Simulation summary

C10H4I2N4S4 [P2_1/c] by rVV10 -> formation energy per atom 0.1 eV per atom
WSn2PtTe8 [P3m1] by rev-vdW-DF2 -> formation energy per atom -0.1 eV per atom
Hf3TaAl2C2 [P-3m1] by vdW-DF2 -> formation energy per atom -0.6 eV per atom
In3Al2B2N7 [I4mm] by PET-MAD-S 1.6 (machine-learned potential) -> formation energy per atom -0.1 eV per atom